Simulation summary

When BiTiBO5 [C2/c] is calculated with DFT (r2SCAN), the hole mass (along b) is 0.74 m_e, the hole mass (at 12° from the normal to the bc plane) is 1.0 m_e and the hole mass (at 12° from c) is 2.6 m_e.
We ran r2SCAN+U+rVV10 on VN2F4 [P2/m] and found that its shear modulus is 7.9 GPa, its Young's modulus is 20.5 GPa, its Poisson ratio is 0.29, its density is 2.48 g/cm³, its hydrostatic bulk modulus is 10.8 GPa and its universal anisotropy index is 15.